Computed values

We ran r2SCAN on Pd3Zn2O8 (space group C2/m) and found that its orientationally averaged effective hole mass (harmonic average) is 2.707 m₀.